First-principles data

When Hf3S5Te [R3, No. 146] is calculated with rVV10, the bulk modulus is 34 GPa.
When ZnCN2 [R-3m, No. 166] is calculated with DFT-PBEsol, the bulk modulus is 124 GPa.
We ran PET-OMAD-S (machine-learned potential) on La3Zn3SiGe2 [R32] and found that its bulk modulus is 74 GPa.
When MgHf3ZrZn [I4/mmm] is calculated with DFT-PBEsol, the bulk modulus is 89 GPa.
When Fe2CuAgO4 [P-6m2, No. 187] is calculated with PET-OMat-S (machine-learned potential), the bulk modulus is 132 GPa.
We ran EAM (force field) on Mo2Co [I4/mcm] and found that its bulk modulus is 252 GPa.
When WV2S6 [R-3] is calculated with r2SCAN+rVV10, the bulk modulus is 49 GPa.
We ran DFT (r2SCAN) on Rh2CaO6 [P-31m, No. 162] (remark: doubtful) and found that its bulk modulus is 110 GPa.
When CuAu7 [Fm-3m, No. 225] is calculated with hybrid DFT (HSE06), the bulk modulus is 145 GPa.
When AuCaB [P-6m2, No. 187] is calculated with DFT-PBEsol, the bulk modulus is 94 GPa.
We ran DFT-PBEsol on Ta2NbOs3Rh6 [C2/m] and found that its bulk modulus is 313 GPa.
When YScSe2 [P4/mmm] is calculated with PET-OMat-S (machine-learned potential), the bulk modulus is 74 GPa.
When In2GaAsSb2 [I-4m2] is calculated with DFT (LDA), the bulk modulus is 53 GPa.
When ordered MnAl0.5In1.5 [Fmmm, No. 69] is calculated with PET-OMat-S (machine-learned potential), the bulk modulus is 73 GPa.
When Ga4NP2Sb [Pmm2, No. 25] is calculated with hybrid DFT (HSE06), the bulk modulus is 89 GPa.
We ran Stillinger-Weber (force field) on Zn3STe2 [Cc, No. 9] and found that its bulk modulus is 85 GPa.
We ran PET-OMat-S (machine-learned potential) on SnMgN2 [I4_1/amd, No. 141] and found that its bulk modulus is 146 GPa.
We ran PET-OMAD-S (machine-learned potential) on Ag2GeSe2Te [Imm2, No. 44] and found that its bulk modulus is 50 GPa.
We ran PET-MAD-S 1.6 (machine-learned potential) on ordered Sn0.5Ge0.4Si0.1 [Imm2, No. 44] and found that its bulk modulus is 51 GPa.
We ran DFT-PBEsol on SrPdCu4 [P-6m2] and found that its bulk modulus is 105 GPa.
When Au7Cu2 [P-31m, No. 162] is calculated with DFT-PBEsol, the bulk modulus is 172 GPa.
When Pb3S2Se [Cmcm] is calculated with DFT-PBEsol, the bulk modulus is 57 GPa.
We ran DFT (r2SCAN) on La4O [Pm-3m, No. 221] and found that its bulk modulus is 47 GPa.
We ran DFT-PBEsol on Ta2SiC [Immm, No. 71] and found that its bulk modulus is 191 GPa.